Compound	Symmetry	System	Theory	Remark	Result
amorphous Si₃N₄, surface groups: 4.3 NH₂/nm² + 4.3 NH/nm²	-	2,2,6,6-tetramethyl-3,5-heptanedione (enol) adsorbed, 2.33 nm² cell	r2SCAN+rVV10	one patch of a glass that a learned potential made; the slab has a lower form	μ_cell(after adsorption) − μ_cell(before adsorption), positive for the positive end outward 0.42 e Å; ZPE correction to the adsorption energy 0.04 eV; ΔS_ads^harm at 250 °C, 1 bar -190 J/(mol K)
gas-phase dissociative electron attachment e⁻ + c-C4F6 → C4F5 (SMILES F[C]1C(F)=C(F)C1(F)F) + F⁻	-	parent molecule: hexafluorocyclobutene	B2GP-PLYP-D3(BJ)//ωB97X-D3(BJ)	not checked against measurements	reaction threshold energy from thermochemistry at 0 K 1.56 eV
amorphous 1:2:1 indium-gallium-zinc oxide	-	In atom (neighbours O at 2.18, 2.19, 2.20, 2.21, 2.24 and 2.27 Å; nearest metal Ga at 2.98 Å; 5.17 Å from the defect) at an O vacancy (charge +1; the missing O was bonded to 1 In and 2 Ga; nearest metals Ga at 1.8 Å, Ga at 2.3 Å, In at 3.3 Å, In at 3.3 Å and Ga at 3.5 Å)	LAK on r2SCAN geometries	a learned potential made the glass; this form is never the stable one in HSE06	s-projected atomic spin population (PAW sphere) 0.002 electrons; on-site p spin magnetisation within the PAW radius 0.001 electrons; d spin density integrated over the atom's PAW sphere 0.000 electrons
hydroxylated α-Al₂O₃(0001) (15.3 bridging OH/nm²)	-	band of the O-H stretch of OH bonded to two Al (the higher in wavenumber of 2 such; one mode per cell) at the reacting site before the step O-H* + SiH3(NSi2H6) → O-SiH3* + disilazane, 1.4 nm² cell	DFT-PBEsol	-	mean internuclear distance r of the bonds taking part in the stretch 0.968 Å
low-density amorphous InGaZnO₄ (4.75 g/cm³)	-	O atom (bonded to 2 In and 1 Ga; 2.79 Å from the defect) at an O vacancy (charge 0; the missing O was bonded to 3 In and 1 Ga; nearest metals In at 2.0 Å, Ga at 2.0 Å, In at 2.2 Å, In at 2.5 Å and Zn at 3.5 Å)	HSE06 on r2SCAN geometries	such values missed their lab check; a learned potential made the glass; the sign means little, as η is near 1	C_Q (e²qQ/h) of ¹⁷O 3.72 MHz
GaN:Gd (8.33 cat%), layered hexagonal structure with the layers fixed flat	-	clamped to the wurtzite phase's (0001) plane at -1% biaxial strain, one quasi-random Ga44Gd4N48 cell	r2SCAN+rVV10	-	volume per cation site 23.71 Å³; unit-cell c/a ratio 1.667; σ_∥ (mean in-plane stress, tensile positive) -18.5 GPa
NiAl (nickel monoaluminide)	Pm3̄m	randomly distributed Al vacancies, 11.8 per 100 lattice sites, or 24% of the Al sites, atoms at rest, averaged over directions	LDA + Kubo-Greenwood on PBEsol geometries	not checked against measurements; many defects may have changed form on relaxing; not fully relaxed	residual electrical resistivity 49.5 uOhm cm; residual resistivity per unit defect concentration 4.2 μΩ cm per % of sites
P at the bcc Mo Σ5 (310)[001] symmetric tilt GB	-	one solute atom per 0.78 nm²	DFT-r2SCAN	not checked against measurements	segregation energy to the free surface, referenced to a substitutional solute in bulk Mo, most favourable site on either fracture surface (negative favours segregation) -3.30 eV
NH₂ adsorbed on monolayer MoS₂ (freestanding)	-	coverage 0.72 per nm², intact	HSE06-D3//r2SCAN+rVV10	not checked against measurements	E_slab+ads − E_slab − E_ads,free -0.20 eV
clean Si(001)-(2×1)	-	reaction Pb (adatom) + Si (top layer) → Pb (top layer) + Si (adatom) (incorporation of an adatom), 2.36 nm² cell	r2SCAN+rVV10	-	average Pb-surface bond length for an adsorbed Pb atom 2.83 Å; mean bond length ⟨d(Pb–host)⟩ for Pb in the first surface layer 2.78 Å
Ru(0001), with a full layer of H in fcc hollows	-	-	r2SCAN+rVV10	-	d-band center of surface-layer Ru relative to the Fermi level -1.83 eV
reaction 1/2 [ScBr3]2(g) + 3 [AlI3]2(g) + 6 H2(g) → Al3Sc(s) + 3 AlBrI2(g) + 12 HI(g)	-	-	ωB97M(2) with measured sublimation enthalpies and rev-vdW-DF2's formation energy of the solid	the same calculation in ωB97M-V missed its lab check	reaction enthalpy at 298 K 14.93 eV
Ge	Fd-3m	ordered alloy with Pb on 1 of 16 Ge sites, neutral Ge15Pb cell of symmetry F-43m, in tension along [111], other stresses relaxed	DFT-r2SCAN	-	true axial stress σ_t under 1% tensile strain 1.31 GPa; true axial stress σ_t under 2.5% tensile strain 3.15 GPa; true axial stress σ_t under 5% tensile strain 5.88 GPa; true axial stress σ_t under 7.5% tensile strain 8.29 GPa; true axial stress σ_t under 10% tensile strain 10.3 GPa; true axial stress σ_t under 12.5% tensile strain 11.6 GPa
O2 adsorbed on bare monoclinic HfO2(-111)	-	coverage 0.76 per nm², intact	HSE06-D3//r2SCAN+rVV10	not checked against measurements	E_slab+ads − E_slab − E_ads,free -0.19 eV
interstitial O in a TiN(001)/a-Ta₂O₅/TiN(001) stack	-	1.9 Å from the electrode's outer plane at interface 2, 8.6×10¹³ per cm²	DFT-r2SCAN	one site in one model; not checked against measurements	formation energy at the Fermi energy of the electrode, using the O₂ molecule as the chemical potential reference -2.91 eV
zinc-blende GaAs	F-43m	O on As's site next to a vacancy of Ga, charge 0, spin 1, about Cs symmetry, nucleus: As with 4 Ga at 2.45 to 2.47 Å, 4.09 Å from the atom with the most spin, mean of 2 alike	DFT-HSE06	the isotropic part lacks core polarization; in a test radical the isotropic part was over 25% off the all-electron value	⁷⁵As hyperfine principal component A_1 (ordered by increasing magnitude) 0.05 MHz; ⁷⁵As hyperfine principal component A_2 (ordered by magnitude) 0.31 MHz; arsenic-75 hyperfine tensor eigenvalue with the largest absolute value 21.6 MHz